formula, system, theory, remark, ¹⁷O quadrupole coupling C_Q (eQV_zz/h) [MHz]
low-density a-InGaZnO4 (ρ = 5.24 g/cm³), "O atom (bonded to 1 In and 2 Ga; 2.89 Å from the defect) at an O vacancy (charge +2; the missing O was bonded to 1 In, 1 Ga and 1 Zn; nearest metals In at 2.2 Å, Zn at 2.7 Å, Ga at 2.8 Å, Zn at 3.0 Å and Zn at 3.2 Å)", HSE06 on r²SCAN geometries, such values missed their lab check; a learned potential made the glass, 5.36